Computed values

Calculations on GeMn2N3 in Cmc2_1 (double counting: fixed, bands: r2scan, kelvin: 600) with r2SCAN+DMFT at 600 K with a fixed double counting yield a relative change in resistivity for a tenfold reduction in the assumed scattering rate of 3 %, a S²σ (paramagnetic, DMFT, T = 600 K) of 0.8 μW/(cm K²) and a paramagnetic-state electron thermal conductivity at 600 K from dynamical mean-field theory of 3.0 W/m·K. Calculations on Ti6CrFe14AlSi6 in R-3 with r²SCAN yield a G-modulus of 168 GPa and a Young's modulus of 412 GPa.